Calculated properties

At the r2SCAN meta-GGA level, monoclinic In4Sb3P (space group Cm) (+2% uniaxial strain along [001], other dimensions held) (remark: doubtful: differences from other cells or methods may come from unequal k-meshes, smearings or other settings; without LO-TO splitting) shows a highest zone-center phonon of 275 cm⁻¹.
At the r2SCAN meta-GGA level, Ba4SeS2Te (space group Pmmm) (+1% uniaxial strain along [001]) shows a computed smallest direct gap of 2.213 eV.